DFT results

Crystal & Space group & Case & Functional & Remark & Energy relative to the P-62m order with 50% unlike pairs [meV/atom] \\
\hline
Zr3Ru3Si2Ge & P-62m & P-62m order with 42% unlike pairs & HSE06 & doubtful: it includes the strain energy of another functional's geometry & -53.57 \\
hexagonal GeSb$_{2}$Zr$_{6}$ & P-6 & - & AM05 & doubtful: it includes the strain energy of another functional's geometry & 74.40 \\